Simulation summary

* aluminum nitride (P6₃mc, no. 186), ordered alloy with Bi on 1 of 8 N sites, wurtzite, charge-neutral Al₈N₇Bi supercell, space group P3m1, (101̄0)[1̄21̄0] shear, other stress components relaxed: GGA-PBEsol (remark: not checked against measurements; earlier instabilities weren't tested) ideal shear strength τ_max (first peak of true stress vs. strain) 8.15 GPa, engineering shear strain γm corresponding to the stress maximum 19.2 %, change in ideal shear strength relative to the pure host -51.5 %
* a-InZnO (In:Zn = 1:2), O atom (bonded to 4 Zn at 1.94 to 1.99 Å), quenched, defect-free, sample ID 5: LAK on r2SCAN geometries (remark: such values missed their lab check; a learned potential made the glass) nuclear quadrupole coupling constant C_Q of ¹⁷O 1.60 MHz
* pristine (110) surface of rutile TiO₂, ordered monolayer of the amine C4H11N (R-NH2 → RNH2*, R = butyl), coverage 5.23 molecules nm⁻², 2 per surface cell: rev-vdW-DF2 (remark: sensitive to the slab's thickness; not every molecule is bonded to the surface) tail gauche bond count 0 per cell, average number of molecule–surface bonds 0.5 per molecule, bond distance between the adsorbate N and the surface Ti 2.25 Å
* α-quartz germanium dioxide (P3₁21, no. 152), O-site F paired with Ge-site Si (F(O)–Si(Ge)), charge 0, spin 1/2, about C1 symmetry, nucleus: O with 2 Ge at 1.73 to 1.78 Å, 1.78 Å from the atom with the most spin: HSE (remark: this charge is never the stable one) ¹⁷O isotropic hyperfine coupling constant -90.3 MHz, uniaxial hyperfine constant b of the oxygen-17 nucleus (A∥ = a + 2b) -14.9 MHz, ¹⁷O quadrupolar coupling constant CQ -7.43 MHz, asymmetry parameter of the electric-field-gradient (EFG) tensor 0.48, Voronoi spin population of the atom 0.091 electrons, l = 0 projected spin population in the atom's PAW sphere 0.010 electrons